Calculated properties

According to r2SCAN meta-GGA, the (103) surface of CdZnSn2As4 (I-4) has a surface energy γ of 0.68 J m⁻². According to r2SCAN meta-GGA, Fe2GaSi (P4/mmm) has a bulk modulus B of 235 GPa. At the the study of doping limits (r2SCAN+rVV10, against HSE06's band edges) level, Na2GeSe3 (P21/c) shows an n-type dopability limit below the conduction-band minimum (CBM) of 0.82 eV, a p-type doping limit above the VBM of 0.33 eV and a larger of the n-type and p-type doping limits of 0.82 eV. According to r2SCAN+rVV10, LaMgSi (I4/mmm) has a bulk modulus B of 59 GPa. At the HSE06 hybrid DFT level, BiAsTe3 (R3m) shows a calculated E_gap of 0.72 eV. At the r2SCAN meta-GGA level, LiDyW2O8 (P2/c) shows a volume of 12.1 Å³ per atom. According to r2SCAN+rVV10, Sc2Se3 (Fddd) (no spin) has an E_form of -1.98 eV/atom. At the r2SCAN meta-GGA level, the (010) surface of Sc2ZrCo (Pnma) (spin polarisation off) shows a surface energy γ of 1.45 J m⁻². At the r2SCAN meta-GGA level, the (111) surface of MnAl2Si (P42/mnm) (spin polarisation off) (remark: may be polar) shows a surface energy γ of 1.76 J m⁻². At the r2SCAN meta-GGA level, the (110) surface of HfTiIr (Imma) shows a surface energy γ of 2.44 J m⁻². At the r2SCAN meta-GGA level, the (210) surface of Zr6Ru7Ga17 (Fm-3m) shows a surface energy γ of 1.78 J m⁻². At the r2SCAN meta-GGA level, A15 V3Pd shows an E_form of -0.16 eV/atom. At the DD-r2SCANH level, Ca3SiO5 (P63mc) shows a calculated E_gap of 5.96 eV. According to GW (G₀W₀@r2SCAN), ScHI2 (P63/mmc) (start: r²SCAN) has a calculated E_gap of 3.31 eV. According to r2SCAN meta-GGA, Cu6ZnAl6 (Immm) has an E_form of -0.13 eV/atom. At the r2SCAN meta-GGA level, AgCuHgSiSe4 (I-4) shows a bulk modulus B of 60 GPa. According to PBE0, Zr7Re(P2O7)8 (P-1) has an E_form of -2.70 eV/atom. According to r2SCAN+rVV10, CuBe2GaSe4 (I-42m) has a ρ of 5.05 g/cm³, a ΔE vs. competing phases of 25 meV/atom and a cohesive energy (E_coh) of 3.94 eV/atom. At the r2SCAN meta-GGA level, BaSrGdBiO6 (P-1) shows an E_form of -2.62 eV/atom. According to r2SCAN meta-GGA, the (010) surface of SrAl2O4 (P21/c) has a surface energy γ of 1.47 J m⁻². According to r2SCAN+rVV10, HfCl (R-3m) has a Wulff shape elongation of 1, a particle flatness (Wulff model) of 8.15, a Wulff area fraction of the main facet family of 81 %, a surface energy weighted by Wulff facet area fractions of 0.36 J m⁻² and a sphericity of the Wulff shape of 0.49. According to derived from HSE06, and from the study of self-trapping (r2SCAN, with the carrier's self-interaction removed), with any spin-orbit correction, DyPaO4 (I41/amd) (remark: 4f levels left out) has a calculated conduction band minimum relative to the small hole polaron level, with any spin-orbit correction to Eg of 3.43 eV. According to r2SCAN meta-GGA, In2AlAs3 (I-4m2) has a modulus of elasticity in shear of 33 GPa and a modulus of elasticity of 85 GPa. At the the study of doping limits (r2SCAN, against HSE06's band edges) level, HgIn2S4 (Fd-3m) shows an n-type dopability limit below the conduction-band minimum (CBM) of -0.66 eV and a p-type doping limit above the VBM of 1.17 eV.